{"compound": "bare GaN(10-10)", "system": "reaction Si2Cl6 → SiCl3* + SiCl3* (dissociative adsorption; SiCl3 = trichlorosilyl), lateral cell size 0.99 nm²", "method": "r2SCAN+rVV10", "remark": "charges from the smooth valence density", "total Bader charge of the atoms that came from the gas (after the step, with any gaseous product gone) [e]": 0.43}